DFT results

1. Al2AsP (R3m), +0.5% biaxial strain in the (11-20) plane: PBE0 calculated minimum direct band gap 3.626 eV
2. cubic intermetallic YHfFe4 (F-43m, No. 216), on the lattice of ScHfFe4: GGA-PBEsol net magnetic moment μ 0.9 μ_B/atom
3. tetragonal strontium lead tin oxide SrPbSn2O6 (P4/mmm, No. 123): GGA-PBEsol CBM effective mass 0.24 m_0
4. rhombohedral YBO3 (R-3c, No. 167): SevenNet-0 (machine-learned potential) formation energy -2.3 eV/atom
5. orthorhombic cesium mercury telluride Cs2HgTe2 (Pbam, No. 55): PBE+D3(BJ) (remark: doubtful) direction-averaged hole mass mh (harmonic mean) 1.944 m_0
6. trigonal intermetallic AuCuCoSn (P3m1, No. 156): vdW-DF-C09 volume 17 Å³/atom
7. orthorhombic tantalum molybdenum rhenium sulfide TaMo2ReS8 (Pmm2, No. 25), +2% biaxial strain in the (010) plane: HSE06@PBE calculated bandgap 1.0 eV
8. zinc-blende CuBr: r²SCAN CBM effective mass 0.19 m_0; vs measured: electron mass = 0.25 m_e (cubic (Td), single crystal)
9. zabuyelite (Li2CO3) (C2/c, No. 15), -2.25% biaxial strain in the (100) plane: PBE+D4 CBM effective mass 2.00 m_0
10. Pb2ZrHfO6 (R3m): SevenNet-0 (machine-learned potential) elastic stiffness c44 38.37 GPa
11. cubic K2AgSbBr6 (Fm-3m, No. 225): LDA volume 32 Å³/atom
12. Mg2STe (P3m1): PET-OMat-S (machine-learned potential) volume 28 Å³/atom